{"formula": "SnSi2GeO8", "sg": "P-1", "xc": "PBEsol", "electron effective mass m* [mₑ]": 0.31}
{"formula": "WSeTe", "case": "Bi_W in a sheet, substitution level 1/12", "xc": "HSE06", "remark": "doubtful", "theoretical largest eigenvalue gap in the neighborhood of the Fermi level [eV]": 0.640, "theoretical ε(lowest unoccupied) − ε(highest occupied) [eV]": 0.640}